Task: estimate the PET-MAD-S 1.6 (machine-learned potential) result for tetragonal AgSbSn₂ in P4/mmm (remark: doubtful: it relaxed to a cell whose proportions differ from the given one's by over 8%; without LO-TO splitting).
Answer: highest Γ-point phonon frequency 104 1/cm

Task: estimate the MACE-MPA-0 (machine-learned potential) result for Na2ZnSnTe4 in I-4 (remark: without LO-TO splitting).
Answer: highest Γ-point phonon frequency 174 1/cm

Q: What does SevenNet-l3i5 (machine-learned potential) give for tetragonal WTi₄ in I4/m (remark: without LO-TO splitting)?
A: The highest Γ-point phonon frequency is 192 1/cm.

Task: estimate the PBEsol result for trigonal BiHgLiF₆ in P3 (+1% uniaxial strain along [0001], other dimensions held) (remark: without LO-TO splitting).
Answer: highest Γ-point phonon frequency 403 1/cm

Task: estimate the rVV10 result for trigonal Mg₂PbSrO₂S₂ in P3m1 (remark: without LO-TO splitting).
Answer: highest Γ-point phonon frequency 619 1/cm

Task: estimate the r²SCAN result for hexagonal Ag₂Ni₃Y in P6/mmm (remark: without LO-TO splitting).
Answer: highest Γ-point phonon frequency 273 1/cm

Task: estimate the HSE06 result for tetragonal AlCu₂Ag in I4/mmm (remark: without LO-TO splitting).
Answer: highest Γ-point phonon frequency 252 1/cm

Q: What does EAM (force field) give for CsCl-type AlNi (+1.5% shear strain between [110] and [001]) (remark: without LO-TO splitting)?
A: The highest Γ-point phonon frequency is 333 1/cm.

Task: estimate the r²SCAN result for rhombohedral LuOH in R-3m (remark: without LO-TO splitting).
Answer: highest Γ-point phonon frequency 1202 1/cm

Q: What does r²SCAN give for Cs2PoI6 in I4/m (+3% biaxial strain in the (001) plane) (remark: without LO-TO splitting)?
A: The highest Γ-point phonon frequency is 137 1/cm.

Task: estimate the PBEsol result for monoclinic HfBaAs₂O₈ in C2/m (on the lattice of BaHfP2O8) (remark: without LO-TO splitting).
Answer: highest Γ-point phonon frequency 955 1/cm

Q: What does rVV10 give for trigonal SnAlTe₃ in P-31m (remark: without LO-TO splitting)?
A: The highest Γ-point phonon frequency is 250 1/cm.

Task: estimate the PET-MAD-S 1.6 (machine-learned potential) result for orthorhombic WNb₂Ta₃ in Cmmm (remark: without LO-TO splitting).
Answer: highest Γ-point phonon frequency 177 1/cm

Q: What does HSE06 give for hexagonal RhLaAs in P6₃/mmc (remark: without LO-TO splitting)?
A: The highest Γ-point phonon frequency is 240 1/cm.

Task: estimate the PET-OMat-S (machine-learned potential) result for Hf2V3Mn in R-3m (remark: without LO-TO splitting).
Answer: highest Γ-point phonon frequency 314 1/cm

Task: estimate the r²SCAN result for tetragonal Sn₂Rh in I4/mcm (+3% biaxial strain in the (110) plane, other dimensions held) (remark: without LO-TO splitting).
Answer: highest Γ-point phonon frequency 191 1/cm